First-principles data

revTPSS predicts that Co5Ru3 in #25 has a density of states within about 0.2 eV of the Fermi level of 1.453 states/eV per atom.